| compound | symmetry | system | method | result |
|---|---|---|---|---|
| inverse Heusler Fe2CoSi | F-43m | - | DFT-LDA | electronic density of states near the Fermi level (within about 0.2 eV) 0.547 states/eV per atom; avg. Fermi velocity vF 3.267 10⁵ m/s; spin polarization around the Fermi energy 16.99 %; highest spin moment of any atom 2.514 μB |
| rhombohedral TiTaNb2C3(11-20) slab | #160 | 6.2 Å slab | HSE03 | electronic density of states near the Fermi level (within about 0.2 eV) 0.519 states/eV per atom |
| CaCu2Si | R-3m | - | MS0 | electronic density of states near the Fermi level (within about 0.2 eV) 0.328 states/eV per atom; avg. Fermi velocity vF 7.137 10⁵ m/s |
| trigonal VMoC | #156 | - | HSEsol | electronic density of states near the Fermi level (within about 0.2 eV) 0.382 states/eV per atom; avg. Fermi velocity vF 5.954 10⁵ m/s |